Simulation summary

Si occupying W sites at the coincidence-lattice interface of tetragonal WSi2(110) against N-terminated TiN(111), one antisite atom per 0.71 nm², matched at 4:9 surface cells, rotated by 0.2°, TiN strained by 1.2% and 0.4%; DFT (r2SCAN) (remark: not checked against measurements; an idealized interface, with no sites tried inside the TiN); free-surface segregation energy from a substitutional site in bulk WSi2 (negative if bound) (antisite atom on the TiN fracture surface) -7.81 eV